Simulation summary

We ran HSE06 on r2SCAN geometries on an In atom (bonded to 5 O; to 6 O without the defect; 2.53 Å from the defect) at an O vacancy (charge +2; the missing O was bonded to 2 In, 1 Ga and 1 Zn; nearest metals Zn at 2.5 Å, In at 2.5 Å, Ga at 2.7 Å, In at 2.8 Å and Zn at 3.1 Å) in amorphous InGaZnO4 (remark: such values missed their lab check, which had only other elements; a learned potential made the glass) and found that its C_Q(¹¹⁵In) is 326 MHz.